formula	space group	case	functional	frontier d-band width W [eV]	largest hopping integral in the frontier d bands [eV]	on-site energy spread within the frontier d manifold [eV]
orthorhombic CrOCl	Pmmn, no. 59	bands: r2scan	r²SCAN	1.88	0.144	0.24